{"formula": "Si-doped Σ5 (310)[001] symmetric tilt grain boundary in fcc Ir", "case": "solute coverage 1.07 atoms/nm²", "xc": "RPBE", "remark": "the same calculation in r2SCAN missed its lab check", "segregation energy at the most favorable segregation site, referenced to the lowest-energy bulk Ir site (negative means segregation is favorable) [eV]": -0.89}